Simulation summary

Q: What does HSE06 give for orthorhombic bismuth titanium niobium oxide BiTiNbO₆ (space group Pna2₁)?
A: The formation energy is -2.48 eV per atom.

Q: What does r2SCAN give for rhombohedral hafnium molybdenum nitride HfMoN₂ (space group R3̄m)?
A: The formation energy is -1.06 eV per atom.